DFT results

YCuSc4S8 (R3m) by DFT-r2SCAN -> electronic contribution to the dielectric constant 7.07, lattice contribution to the static dielectric constant 7.31, n 2.66, birefringence magnitude 0.015, sub-bandgap reflectance 0.206, optical polarizability 48.9 Å³ per formula unit
ordered Mg₀.₂Cd₀.₈O (#82) by DFT-r2SCAN -> valence band edge slope dE_v/dT at room temperature with fixed lattice parameters 0.28 meV/K, ZPR_v at fixed lattice constants 119 meV, valence band edge shift at room temperature (fixed lattice) 174 meV
RbLaSe₂ (#166) by r2SCAN+rVV10 -> nearest-neighbour La–Se distance 3.03 Å, nearest-neighbour Rb–Se distance 3.46 Å
CuMg(SeO₃)₂ (#12), at 600 K by DFT-r2SCAN -> κL along a in a single 100 nm grain 2.1 W/mK, intragranular κ_lat along the b axis (grain size 100 nm) 4.8 W/mK, intragranular κ_lat along the c axis (grain size 100 nm) 3.0 W/mK